Calculated properties

Formula & Symmetry & Case & Theory & Remark & Result \\
\hline
SrRhPdP$_2$ & No. 119 & (100) surface plane, 4.1 Å thick & GGA-PBEsol & - & calculated E$_g$ 0.00 eV \\
Cd$_5$Se$_4$Te & No. 82 & - & GAM & doubtful: it includes the strain energy of another functional's geometry & E$_f$ -0.47 eV per atom \\
Nb$_2$Co$_2$In & No. 127 & (101) surface plane, 8.4 Å thick & HISS & doubtful: it includes the strain energy of another functional's geometry & surface formation energy 2.20 J/m2 \\
Li$_2$TaO$_3$ & No. 12 & (010) surface plane, 13.2 Å thick & DFT-LDA & - & calculated minimum direct band gap 0.756 eV \\
Sr$_2$NiH$_5$ & No. 107 & (100) surface plane, 5.2 Å thick & GGA-PBEsol & - & surface formation energy 0.73 J/m2 \\
Sn$_3$PtS$_8$ & No. 166 & free-standing 2D crystal, 2L & HSE06+D3 & - & cleaving energy 0.23 J/m2 \\
Zr$_3$Sn & No. 221 & (111) surface plane, 10.2 Å thick & v2-sregTM & - & work function 4.24 eV \\
GdAg$_2$ & No. 139 & - & r²SCAN & - & N(E) within ~0.4 eV of E$_F$ 0.433 states/eV per atom; spin polarization around the Fermi energy 4.54 %; largest on-site spin moment 7.169 μ_B \\
Nb$_3$W$_4$Mo$_4$ & - & slab model of the (100) surface, ≈14-Å-thick layer with the outermost W substituted by Ta, indices in the ordered crystal's lattice basis & HISS & - & N(E) within ~0.2 eV of E$_F$ 0.690 states/eV per atom \\
Ge3Si & C2/m & - & r²SCAN & - & calculated largest energy gap near the Fermi level 0.653 eV; calculated HOMO-LUMO energy gap ΔE$_{HL}$ 0.653 eV \\
CrRh$_3$ & No. 221 & (111) surface plane, 8.6 Å thick & r2SCAN+rVV10 & - & surface formation energy 2.55 J/m2 \\
La$_2$RhPtP$_2$ & No. 187 & (11$\bar{2}$0) surface plane, 4.1 Å thick & HSE & - & calculated E$_g$ 0.00 eV \\